DFT results

compound; space group; measured; functional; calculated band gap [eV]
Ca2CN; C2/m; -; DD-RSH-CAM; 2.60
Na3CrCl5; Cmmm; -; r2SCAN+U+rVV10; 1.95
KNa2CuO2; I4mm; -; hybrid DFT (HSE06); 3.28
Cs2RbInBr6; Fm-3m; -; hybrid DFT (HSE06); 3.92
LaBiThSe2; Pnma; -; hybrid DFT (HSE06); 0.00
Na2MnN2; I-4; -; hybrid DFT (HSE06); 0.18
BiO2 (dibismuth tetroxide); C2/c; optical gap 2.0 eV (monoclinic, powder, UV-Vis diffuse reflectance); DFT (LDA); 0.67
AlMo4S8; F-43m; -; DFT (r2SCAN); 0.32
Cr2O3F3; R3; -; r2SCAN+U; 1.18
B2 LiMg; Pm-3m; -; DFT (r2SCAN); 0.00
NaMo3Se3; P63/m; -; DFT (r2SCAN); 0.00
K2CrTe2; C2/m; -; hybrid DFT (HSE06); 0.47
CaGeBr4; R-3m; -; hybrid DFT (HSE06); 3.01
Sr2Bi3; Pnna; -; DFT (r2SCAN); 0.00
Eu2TeI2; P-3m1; -; r2SCAN+rVV10; 0.26
Ba3LaBi3; R3c; -; hybrid DFT (HSE06); 0.95